* Y2PdTe (R3m): r²SCAN+rVV10 minimum yttrium–palladium bond distance d_min 2.83 Å, minimum yttrium–tellurium bond distance d_min 3.18 Å